formula	space group	method	net magnetization [μB per atom]
tin monophosphide	Pmma	DFT (PBEsol)	0.0
potassium molybdenum oxide (KMoO3)	Pm-3m	DFT (PBEsol)	0.0
As8O11	P1	HSE06 hybrid DFT	0.0
Nb2CP	P63/mmc	r2SCAN meta-GGA	0.0
La-Y compound LaY	I41/amd	DFT (PBEsol)	0.0
Y-Sn-Bi compound Y3Sn5Bi2	Cmmm	r²SCAN+rVV10	0.0
platinum cobaltate	R-3m	r²SCAN+rVV10	0.0
scandium(III) sulfide	Fddd	HSE06 hybrid DFT	0.0
gold tin selenide (AuSnSe)	P213	r2SCAN meta-GGA	0.0
Sr2Fe2F10·H2O	Cmce	r²SCAN+U	0.0
Ti2CCl2	R-3m	r²SCAN+rVV10	0.0
B20 rhodium silicide	-	r2SCAN meta-GGA	0.0